Simulation summary

* Hf3N4 [Pnma]: PET-MAD-S 1.6+D3(BJ) (machine-learned potential) lowest optical phonon at the zone centre (negative if imaginary) 47.69 cm⁻¹